First-principles data

A (11-20) slab of hexagonal RhCo in P-6m2 (7.9 Å thick) was studied in vdW-DF-cx, where its density of electronic states g(E) within roughly 0.2 eV on either side of the Fermi level equals 1.688 states/eV per atom, its spin polarization around the Fermi energy equals -20.00 % and its highest spin moment of any atom equals 1.946 μB.